Ir2O3 (Pnma) by PBE -> density 9.723 g/cm³, average nearest-neighbor distance 1.949 angstrom, lattice parameter a 12.36 angstrom, unit-cell parameter b 2.719 angstrom, cell length c 8.790 angstrom, mean distance d_avg of the 7 nearest atoms from the Ir site 2.355 angstrom
Ti3Co3Ge2Si (P-6, #174), +3.6% [1-100] uniaxial strain by r²SCAN -> volume per atom 13 Å3/atom
Au4InAg (R3, #146), (0001) biaxial strain, ε = +1% by PBEsol (remark: doubtful) -> elastic strain energy 2.134 meV per atom
chromium monosilicide (CrSi) (F-43m, #216) by PBE -> heat of formation 1.0 eV atom⁻¹ [lab value: CrSi (P213): formation enthalpy = -0.276 eV/atom (298 K, Knudsen effusion mass spectrometry)]
GaBP2 (P3m1, #156), +1% [0001] uniaxial strain by SCAN -> volume per atom 16 Å3/atom
diiron trioxide (Fe2O3) (R-3c, #167) by PBEsol -> calculated band gap 0.0 eV [lab value: Fe2O3 (α, corundum type, R-3c): band gap = 2.1 eV]
VNbC2 (R-3m, #166) by PBE -> average DOS within approximately ±0.2 eV of the Fermi level 0.450 states/eV per atom, mean Fermi speed 4.684 10⁵ m/s
CuCr2S2Te2 (Cm, #8), ε_biax = -2.25% in the (100) plane, all other strains zero by PBEsol (remark: doubtful) -> magnetization M 0.4 μB per atom